Calculated properties

rev-vdW-DF2 gives MoO(OH)Br2 adsorbed on Mo/Si-terminated tetragonal MoSi2(110) a shortest Mo–Si bond length between adsorbate and surface of 2.49 Å, a shortest Mo(adsorbate)–Mo(surface) bond length of 2.89 Å, a shortest Br–Mo bond length between adsorbate and surface of 2.94 Å, a shortest O–Mo bond length between adsorbate and surface of 2.08 Å, a longest Mo–Br bond in the adsorbed species of 2.66 Å and a longest Mo–O bond in the adsorbed species of 2.09 Å. rev-vdW-DF2 predicts that MoI₄ adsorbed on silicon-terminated Mo₃Si(110) after deposition of 17.7 at./nm² of silicon (supercell area of 1.35 nm²) (remark: the surface itself rearranges; the search may have missed a lower arrangement of the layer) has a shortest Mo–Si bond length between adsorbate and surface of 2.50 Å, a shortest I–Si bond length between adsorbate and surface of 2.63 Å and a longest Mo–I bond in the adsorbed species of 2.97 Å.